Calculated properties

## In7NP6 (space group Cm), Sn substituting for P (site 3 of 3), 1 in 12
PET-OMAD-S+D3(BJ) (machine-learned potential) results
substitutional energy: 1.46 eV

## ordered Mg0.5Zn0.5Pd(110) surface (space group P4/mmm), 8.3 Å thick
LDA results
vacuum work function: 4.10 eV